Computed values

## aluminum orthoarsenate (AlAsO4) (F-43m, #216)
PBEsol results
effective mass of electrons: 0.51 mₑ

## NiC2N2SeS (Cm, #8)
optB88-vdW results
remark: doubtful
effective mass of electrons: 1.37 mₑ

## Sr5CaGeO8 (Immm, #71)
r2SCAN+D3(BJ)-ATM results
effective mass of electrons: 0.40 mₑ

## LaGeTaO6 (P-31c)
r²SCAN results
effective mass of electrons: 1.09 mₑ

## CdTiN2 (R-3m, #166)
HSE06 results
effective mass of electrons: 1.02 mₑ

## AsNbO4 (I4_1/a, #88)
LDA results
effective mass of electrons: 0.72 mₑ

## AgCuAl2S4 (I-42m, #121)
HSE06 results
effective mass of electrons: 0.25 mₑ

## Cs2InGaSe4 (C2, #5)
HSE06 results
effective mass of electrons: 0.29 mₑ

## GeSnSSe (Cm, #8)
r²SCAN results
remark: doubtful: it relaxed to a cell whose proportions differ from the given one's by over 8%
effective mass of electrons: 0.27 mₑ

## Na2GeBr2Cl2 (Cmmm, #65)
TM results
effective mass of electrons: 0.52 mₑ

## barium gallate (BaGa2O4) (Ama2, #40)
r2SCAN+D4 results
effective mass of electrons: 0.39 mₑ

## SbGaSSe2 (R3m, #160)
OFR2 results
effective mass of electrons: 0.21 mₑ

## boron trisulfide (B2S3) (Cmc2_1, #36)
rMGGAC results
effective mass of electrons: 0.52 mₑ

## Fr2Na3BrCl4 (Cm, #8)
PBEsol results
effective mass of electrons: 0.35 mₑ

## SnZrI5Cl (P1, #1)
PBEsol results
effective mass of electrons: 0.41 mₑ

## Cs2RbKCl3F (Pm)
PBEsol results
effective mass of electrons: 0.44 mₑ

## NaSrAlH6 (F-43m, #216)
HSE06 results
effective mass of electrons: 0.50 mₑ

## KBrF2 (P63/mmc)
HSE06 results
effective mass of electrons: 0.93 mₑ

## Ba2CN2Cl2 (C2/m, #12)
r²SCAN results
effective mass of electrons: 0.49 mₑ

## KInO2 (P-3m1, #164)
r²SCAN results
effective mass of electrons: 0.33 mₑ

## ZrTi2Pt3Si3 (P3m1, #156)
mBJ results
effective mass of electrons: 0.51 mₑ

## K4Se3S (P3m1)
PBEsol results
effective mass of electrons: 0.48 mₑ

## LaSeO (I4/mmm)
PBEsol results
effective mass of electrons: 0.45 mₑ

## Zn4HgTe5 (R3m, #160)
r2SCAN+D3(BJ)-ATM results
effective mass of electrons: 0.08 mₑ

## Sc2BiSbSe4Te2 (Cm, #8)
r2SCAN+D3(BJ) results
remark: doubtful
effective mass of electrons: 1.05 mₑ

## CaCdH2O2F2 (Pm, #6)
LDA results
effective mass of electrons: 0.47 mₑ

## Li2AgAsS4 (I-42m, #121)
r²SCAN results
effective mass of electrons: 0.62 mₑ

## ZrSnTe4 (I-4, #82)
LMBJ results
effective mass of electrons: 0.69 mₑ

## K4SSe (R-3m, #166)
PBEsol results
effective mass of electrons: 0.33 mₑ

## RbK3Se2 (P-4m2, #115)
r²SCAN results
effective mass of electrons: 0.34 mₑ

## Y2S2Te (P-3m1, #164)
r²SCAN results
effective mass of electrons: 0.61 mₑ

## Sr5SSe4 (I4/mmm)
AK13 results
remark: doubtful
effective mass of electrons: 0.52 mₑ